crystal; space group; case; method; remark; electron drift mobility in the photodiode [cm²/Vs]; photodiode hole mobility μh [cm²/Vs]
wurtz-stannite GaCd2AgS4; -; -; AMSET (on r2SCAN's bands); -; 248.7; 15.7
hexagonal BaGeTeO6; No. 188; -; AMSET (on r2SCAN's bands); -; 28.8; 3.3
beta-AgVO3; Cm; -; AMSET (on r2SCAN's bands); relaxed again to an a axis 11% shorter than its try's; 2.4; 0.9
arsenopyrite-type OsAsS; -; -; AMSET (on r2SCAN's bands); -; 54.3; 52.6
Sr7SiN6; Pbcn; -; AMSET (on r2SCAN's bands); -; 81.3; 1.9
orthorhombic PdBaS2; No. 63; wavelength: 430, thickness: 400, diameter: 20, bias: 0.8, gap: G0W0, bands: semilocal; AMSET (on r2SCAN+U's bands); -; 13.1; 2.3
orthorhombic V2Zn3O8; No. 64; -; AMSET (on r2SCAN's bands); -; 3.5; 6.8
boron subarsenide (B6As); -; -; AMSET (on HSE06's bands); -; 1045.6; 740.6
3R-AlCuO2; -; -; AMSET (on r2SCAN's bands); -; 107.5; 12.1
orthorhombic CdCa2Sb2; No. 62; -; AMSET (on r2SCAN's bands); -; 60.3; 99.0
monoclinic Sn4SiS6; No. 9; -; AMSET (on r2SCAN's bands); -; 19.1; 2.1
orthorhombic BaSiO3; -; wavelength: 184, thickness: 2000, diameter: 50, bias: 3, gap: HSE06, bands: semilocal; AMSET (on r2SCAN's bands); -; 14.9; 0.4
monoclinic Sr2CaB2O6; No. 15; wavelength: 213, thickness: 1000, diameter: 30, bias: 2, gap: HSE06, bands: semilocal; AMSET (on r2SCAN's bands); -; 29.4; 2.5
orthorhombic PtGeS; No. 29; -; AMSET (on r2SCAN's bands); -; 467.8; 171.2
tetragonal Ba2S3; No. 109; -; AMSET (on HSE06's bands); -; 7.7; 4.9
alpha-B2O3; No. 152; -; AMSET (on r2SCAN's bands); -; 12.7; 3.1
cubic Y2Pb2O7; No. 227; -; AMSET (on r2SCAN's bands); -; 107.3; 6.1
orthorhombic Y3Si5ON9; No. 57; wavelength: 248, thickness: 2000, diameter: 50, bias: 3, gap: HSE06, bands: semilocal; AMSET (on r2SCAN's bands); -; 21.7; 21.7
Na8SnO6; P63cm; -; AMSET (on r2SCAN's bands); -; 41.3; 0.6
TeS2; R-3m; -; AMSET (on HSE06's bands); -; 174.2; 24.8
orthorhombic GeAsSe; No. 52; -; AMSET (on r2SCAN's bands); -; 95.5; 15.6
rhombohedral Mg3TeO6; No. 148; -; AMSET (on r2SCAN's bands); -; 110.9; 3.8
monoclinic TlTeI3; No. 14; wavelength: 355, thickness: 2000, diameter: 50, bias: 3, gap: HSE06, bands: semilocal; AMSET (on r2SCAN's bands); -; 6.3; 3.5
orthorhombic Ag2GeO3; No. 19; -; AMSET (on r2SCAN's bands); -; 45.0; 3.0
cubic RhSbS; No. 198; -; AMSET (on r2SCAN's bands); -; 29.8; 263.9
melilite-type ZnBa2Ge2OS6; -; wavelength: 400, thickness: 2000, diameter: 80, bias: 5, gap: HSE06, bands: semilocal; AMSET (on r2SCAN's bands); -; 67.7; 2.3
CdIn2GeN4; I-42m; wavelength: 850, thickness: 600, diameter: 5, bias: 1.2, gap: HSE06, bands: hse06, shift: 0.15; AMSET (on HSE06's bands); with an input set by hand; 1818.5; 70.5
tetragonal GaInCu2Te4; No. 82; -; AMSET (on r2SCAN's bands); -; 3679.9; 183.2
YInSe3; Pnma; wavelength: 670, thickness: 2000, diameter: 20, bias: 3, gap: HSE06, bands: semilocal; AMSET (on r2SCAN's bands); -; 51.8; 7.6
tetragonal SnZnAg2S4; No. 121; -; AMSET (on HSE06's bands); -; 328.6; 31.3
tetragonal ZnSr2Ge2OS6; No. 113; -; AMSET (on r2SCAN's bands); -; 73.7; 4.1
alpha-BeO; -; -; AMSET (on r2SCAN's bands); -; 463.5; 131.6